Formula; Symmetry; Method; Result
monoclinic Hf4NiGe4; C2/m; DFT-r2SCAN; "imaginary part of the interband dielectric function at 3 eV 14; imaginary part of the interband dielectric function at 5 eV 13"
Ca2Pd2Bi; Immm; DFT-r2SCAN; "imaginary part of the interband dielectric function at 3 eV 8.3; imaginary part of the interband dielectric function at 5 eV 6.6"
YRhAl3; Pnma; DFT-r2SCAN; "imaginary part of the interband dielectric function at 3 eV 12; imaginary part of the interband dielectric function at 5 eV 8.9"
orthorhombic La2Pd2Pt; Immm; DFT-r2SCAN; "imaginary part of the interband dielectric function at 3 eV 14; imaginary part of the interband dielectric function at 5 eV 9.3"
trigonal ZrTa3V8; P3m1; DFT-r2SCAN; "imaginary part of the interband dielectric function at 3 eV 20; imaginary part of the interband dielectric function at 5 eV 13"
orthorhombic Ba2InBi2; Cmc2_1; r2SCAN+rVV10; "imaginary part of the interband dielectric function at 0.5 eV 3.8; imaginary part of the interband dielectric function at 0.75 eV 6.5; imaginary part of the interband dielectric function at 1 eV 8.5; imaginary part of the interband dielectric function at 1.25 eV 7.8; imaginary part of the interband dielectric function at 1.5 eV 7.9; imaginary part of the interband dielectric function at 2 eV 11"
trigonal EuMn2Sb2; P-3m1; r2SCAN+rVV10; "imaginary part of the interband dielectric function at 3 eV 12; imaginary part of the interband dielectric function at 5 eV 8.5"
hexagonal Ba3Ga5; P6_3/mmc; DFT-r2SCAN; "imaginary part of the interband dielectric function at 3 eV 16; imaginary part of the interband dielectric function at 5 eV 4.3"